compound & system & functional & remark & d$_{TS}$(Mo–O) of the bond formed in the reaction [angstrom] & d$_{TS}$(Cl–Hf) of the bond formed in the reaction [angstrom] & Mo–Cl separation at the saddle point for the bond that breaks [angstrom] & lower bound on the imaginary frequency of the transition state [cm^-1] \\
\hline
aminated monoclinic HfO2(001), with 3.8 bridging NH2 and 3.8 bridging OH per nm² & reaction MoCl5 → MoCl4* + Cl*, 1.06 nm² cell & r²SCAN+rVV10 & an unconfirmed saddle; the saddle may be that of another motion; the slab has a lower form & 1.87 & 2.52 & 3.50 & 55 \\